## InScN2 (I-42d)
PET-MAD-S 1.6 (machine-learned potential) results
mean atomic volume: 15 Å^3/atom